Computed values

Q: What does transition-state theory on r2SCAN+rVV10 (no better than guessing on published processes) give for the initial uptake of tricarbonyl(trimethylenemethane)ruthenium with no inhibitor on clean Pt(111) compared with amorphous SiO<sub>2</sub> with an OH density of 4.1 nm⁻² (partial pressure of the precursor: 10 Pa) (remark: this method missed its lab check on sticking probabilities; first steps on ideal surfaces, not a film's selectivity; one patch of a glass that a learned potential made; the limits are for a further step that takes 1 s or no time; the reference surface relaxed to a lower form; the slab has a lower form; this approach missed its lab check on selectivity; uptake on Pt(111) may be too high)?
A: The lower limit of the common logarithm of the Pt(111)-to-SiO<sub>2</sub> uptake-rate ratio at 250 °C is 7.3, the lower limit of the common logarithm of the Pt(111)-to-SiO<sub>2</sub> uptake-rate ratio at 350 °C is 7.0, the upper limit of the common logarithm of the uptake rate on Pt(111) divided by that on SiO<sub>2</sub>, 250 °C is 8.8 and the upper limit of the common logarithm of the uptake rate on Pt(111) divided by that on SiO<sub>2</sub>, 350 °C is 10.3.

Task: estimate the DLPNO-CCSD(T)/CBS//B3LYP-D4 plus ωB97M-V/SMD solvation result for the aqueous cleavage of the Si-O bond of Si(OH)2-O in the ring Si(OH)2O(SiH2O) (a cluster model of strained SiO2) by HF (3 further explicit waters, etchant at 1 mol/L, associative path) (remark: this method missed its lab check; in ωB97M-V/SMD it lies below a neighboring minimum, so is no barrier from that side).
Answer: ΔG‡ of the second TS (Si–O scission with H transfer, 25 °C) measured from the separated reactants -23.5 kJ/mol

Q: What does r2SCAN-D4//ωB97X-D3(BJ) give for the gas-phase dissociative ionization e⁻ + SnMe3(OiPr) → SnMe2(OiPr) + CH3⁺ + 2 e⁻ (remark: not checked against measurements)?
A: The thermodynamic threshold (T = 0 K) is 12.75 eV.

Task: estimate the transition-state theory on PBEsol with r2SCAN+rVV10's prefactor result for a lone Mo adatom on the Pd-alloyed Cu(100) surface, with Pd in 25% of top-layer sites (remark: not checked against measurements; the added element's arrangement is assumed).
Answer: single-path hopping rate in the most favorable direction at 25 °C 69 s⁻¹, single-path hopping rate in the most favorable direction at 100 °C 9400 s⁻¹, single-path hopping rate in the most favorable direction at 250 °C 2.5e+06 s⁻¹ and single-path hopping rate in the most favorable direction at 400 °C 5.7e+07 s⁻¹

Q: What does HSE06 (partly with r2SCAN force constants) + T-matrix and Boltzmann transport give for a substitutional W impurity at the Ga site in zinc-blende GaAs (No. 216) (charge state +1, 2 unpaired electrons, free-carrier scattering neglected, defect concentration 1 × 10²⁰ cm⁻³) (remark: the same calculation in r2SCAN missed its lab check on dopants that give free carriers; leaves out scattering by the defect's spin or reorientation)?
A: The lattice thermal conductivity at 300 K with defect scattering from the mass difference only is 28.5 W/(m·K).

Q: What does ωB97X-D3(BJ) give for the vapor-phase conversion of InCl<sub>3</sub> and CH<sub>3</sub> into InCl<sub>2</sub> and CH<sub>3</sub>Cl by an abstraction mechanism?
A: The Hirshfeld partial charge on the In atom of the first product is 0.52 e, the distance between the newly bonded C and Cl atoms in the second product is 1.77 Å, the MBO of the newly formed C–Cl bond in product 2 is 0.97 and the q(C) (Hirshfeld, second product) is -0.08 e.

Task: estimate the r2SCAN ΔSCF result for Se on O's site in β-Ga2O3 (C2/m) (charge 0, on the O site with 3 Ga at 1.84 to 1.94 Å, atom: O with 3 Ga at 1.82 to 1.91 Å, 3.2 Å from the defect) (remark: such values missed their lab check).
Answer: O 1s binding energy shift with respect to the corresponding site in the pristine bulk 0.08 eV, O 1s binding energy minus its site-averaged value in the defect-free lattice 0.20 eV, O 1s BE shift due to initial-state effects, relative to the same lattice site in the pristine bulk 0.15 eV and final-state contribution to the O 1s core-level shift relative to the same site in the perfect crystal -0.07 eV

Task: estimate the PBE0-D3(BJ)/SMD//B3LYP-D4 result for the aqueous cleavage of the Ta-O bond of TaO(OH)2-OTaO(OH)2 (a cluster model of Ta2O5) by HF with H3O⁺ (3 further explicit waters, etchant at 1 mol/L, its parts already together, a path on which the metal first binds the new group) (remark: this method missed its lab check; includes the metal's uptake of water; the metal may hold too few waters; forms with a further bridge, which can be much lower, were left out).
Answer: ΔG<sub>RC</sub> relative to isolated reactants (T = 25 °C) -72.4 kJ/mol, G(TS1) − G(separated reactants) for Ta–F formation at 25 °C -53.4 kJ/mol, free-energy difference at 25 °C (first intermediate, with the bond intact and a non-water entering group attached to the metal, minus separated reactants) -126.9 kJ/mol, Gibbs free energy change from the isolated reactants to the second transition state (involving 2 H transfers) at 25 °C -81.6 kJ/mol, Gibbs free energy of the second intermediate (bond intact, new non-water ligand on the metal) relative to the separated reactants at 25 °C -95.4 kJ/mol and relative Gibbs energy of TS3 (Ta-O scission, 25 °C, separated reactants = 0) -62.0 kJ/mol

Q: What does PBE0-D3(BJ)//ωB97X-D3(BJ) give for the gas-phase dissociative ionization e⁻ + CuMe → Cu⁺ + CH3 + 2 e⁻ (remark: not checked against measurements)?
A: The thermodynamic threshold (T = 0 K) is 10.29 eV.

Q: What does RPBE on rescaled r2SCAN geometries give for a free-standing 1.05 nm thick (110) film of RhAl (No. 221) (5 atomic planes, ordered array of 8 H adatoms per nm² on the upper surface, at 300 K, current flow in the [001] direction) (remark: not checked against measurements)?
A: The width-normalized ballistic conductance is 7.34 G₀/nm, the ballistic conductance per unit area is 0.533 ×10¹⁵ S/m², the Sharvin conductance per unit area relative to the bulk value is 1.11, the conductivity normalised by its bulk value at the same constant τ is 1.01 and the ballistic conductance relative to the clean film along the same crystal direction is 0.814.

Q: What does HSE06 on r2SCAN geometries give for an O atom (bonded to 1 In and 2 Ga; 3.48 Å from the defect) at interstitial H (charge +1; as a hydroxyl; nearest metals In at 2.6 Å, In at 2.7 Å, Ga at 2.8 Å, In at 2.8 Å and Ga at 2.9 Å) in amorphous indium gallium oxide with an atomic In:Ga ratio of 1:1 (remark: such values missed their lab check; a learned potential made the glass)?
A: The ¹⁷O C_Q is 6.41 MHz.

Task: estimate the PBEsol ΔSCF on r2SCAN+rVV10 geometries result for a C atom (in C4H13NSi2; bonded to 3 H and Si; one of 4 alike) of reacted SiMe3(NHSiMe3) (split into C4H13NSi2 (on Rh) and 2 × CH3 (on Rh)) on adsorbate-free Rh (111) facet (surface concentration Γ = 1.01 nm⁻²) (remark: not checked against measurements; other products may be lower; the hole is probably overscreened in this small cell).
Answer: core-level C 1s binding-energy shift (relative to C bonded to 3 H and Si in gaseous SiMe3(NHSiMe3), after adding the adsorbate-free surface's work function) -0.17 eV

Task: estimate the ωB97M-V//ωB97X-D3(BJ) result for the gas-phase dissociation MoO2EtCl⁺ → MoO2Cl + C2H5⁺ (remark: not checked against measurements).
Answer: dissociation energy at 0 K 0.86 eV

Q: What does r2SCAN+rVV10 give for H2O adsorbed on a full inhibitor layer of (dimethylamino)trimethylsilane (bound by SiMe3(NMe2) → SiC3H9* + C2H6N*; 1.3 per nm²) on bare C54-TiSi2(001) (1.57 nm² cell) (remark: this method missed its lab check on layers' densities and losses; the slab has a lower form)?
A: The energy of molecular adsorption, with negative values meaning bound is -0.69 eV.

Q: What does HSE06 give for a hafnium–oxygen divacancy in m-HfO<sub>2</sub> (charge -3, spin 1/2, on the O site with 3 Hf at a mean 2.08 Å, about C1 symmetry, nucleus: O with 4 Hf at 2.15 to 2.23 Å, 2.23 Å from the atom with the most spin)?
A: The smallest-magnitude principal value of the ¹⁷O hyperfine tensor is -7.59 MHz, the intermediate-magnitude principal value of the ¹⁷O hyperfine tensor is -7.74 MHz, the largest-magnitude principal value of the ¹⁷O hyperfine tensor is -12.3 MHz and the core spin-polarisation contribution to A<sub>iso</sub>(¹⁷O) is 0.91 MHz.

Task: estimate the B2GP-PLYP-D3(BJ)//ωB97X-D3(BJ) result for the gas-phase dissociation PH2(NHtBu) → PH(NHtBu) + H (remark: not checked against measurements).
Answer: bond cleavage energy at 0 K 3.08 eV

Q: What does ωB97M(2) with measured sublimation enthalpies give for the reaction Ru(Me-amd)2(CO)2(g) + 2/5 (CH3)3CNH2(g) → Ru(s) + 16/5 CH3NHCHCH2(g) + 2 CO(g) + 3/5 N2(g) (Me-amd: N,N'-dimethylacetamidinate) (remark: the same calculation in ωB97M-V missed its lab check)?
A: The 298 K reaction enthalpy is 3.17 eV.

Task: estimate the rev-vdW-DF2 result for the MoOCl<sub>4</sub>* + SiCl<sub>3</sub>* → MoOCl<sub>3</sub>* + SiCl<sub>4</sub>* step on the (110) surface of Mo<sub>3</sub>Si with Si termination.
Answer: d<sub>TS</sub>(Mo-Cl), breaking bond 3.02 Å, Cl···Si distance in the TS geometry (bond making) 3.04 Å, magnitude of the imaginary frequency at the transition state in the rigid-slab approximation 50 1/cm, net Bader charge on the adsorbate in the activated complex -2.79 e and ZPVE correction to the forward barrier height -0.01 eV

Q: What does HSE06 at r2SCAN's lattice give for interstitial C next to interstitial C in cubic diamond (C) (charge +1, C2h symmetry, local vibrational mode: the 3rd highest of 5 found about its light atoms, shared by the defect's C and C) (remark: the defect has a further local mode, which wasn't calculated)?
A: The ω<sub>harm</sub> is 1807 1/cm.

Task: estimate the r²SCAN result for an O atom (bonded to 2 In, 1 Ga and 1 Zn; 3.88 Å from the defect) at an O vacancy (charge +2; the missing O was bonded to 3 In and 1 Zn; nearest metals Zn at 2.1 Å, In at 2.4 Å, In at 2.7 Å, In at 2.8 Å and Ga at 3.2 Å) in amorphous oxide with a metal composition of In:Ga:Zn = 4:1:1 (remark: not checked against measurements; a learned potential made the glass; includes a lasting rearrangement of the glass; without the cell's charged background, about 0.2 eV higher per unit of positive charge; with the core hole its sign may differ).
Answer: initial-state O 1s core-level shift (CLS) from the mean O binding energy in the defect-free film -0.30 eV and initial-state O 1s core-level binding energy shift relative to the same atom in the defect-free structure -0.01 eV

Task: estimate the transition-state theory on r2SCAN+rVV10 result for the reaction Ru(EtCp)2 → C14H17Ru* + H* (by C-H scission, on the surface's metal atoms; Ru(EtCp)2 = bis(ethylcyclopentadienyl)ruthenium) on bare TiN(100) (1.16 nm² cell, gas at 10 Pa) (remark: this method missed its lab check on sticking probabilities; assumes that the H is carried off; crowded by its periodic images; its electronic state is in doubt).
Answer: log10 of net reaction events per site per second at 150 °C, disregarding competing reactions -3.4, log10 of net reaction events per site per second at 250 °C, disregarding competing reactions -2.9, log10 of net reaction events per site per second at 350 °C, disregarding competing reactions -2.6 and log10 of net reaction events per site per second at 450 °C, disregarding competing reactions -2.3

Q: What does r2SCAN+rVV10//rev-vdW-DF2 give for BHOC(CH3)(CHC(CH3)(O)) adsorbed on Mo(110) (remark: the same calculation in rev-vdW-DF2 missed its lab check)?
A: The formation energy with BH<sub>3</sub>(g), H<sub>2</sub>O(g), CH<sub>4</sub>(g) and H<sub>2</sub>(g) as reference species is 1.14 eV.

Q: What does HSE06 give for a substitutional C impurity at the Si site next to a substitutional C impurity at the Si site in beta-Si<sub>3</sub>N<sub>4</sub> (charge -1, spin 1/2, about C1 symmetry, nucleus: Si with 4 N at 1.72 to 1.74 Å, 2.58 Å from the atom with the most spin) (remark: this charge is never the stable one; the isotropic part lacks core polarization)?
A: The isotropic HFCC of ²⁹Si is -81.0 MHz and the ²⁹Si anisotropic HFCC A<sub>aniso</sub> (A∥ = A<sub>iso</sub> + 2A_aniso) is -4.39 MHz.

Q: What does r2SCAN+rVV10//rev-vdW-DF2 give for the reaction Sc(N(CH3)2)2* → Sc(N(CH3)2)* + N(CH3)2* on Al/Sc-terminated Al3Sc(111) (remark: the same calculation in rev-vdW-DF2 missed its lab check)?
A: The E<sub>TS</sub> − E<sub>IS</sub>, with the adsorbed reactant as initial state is 1.17 eV.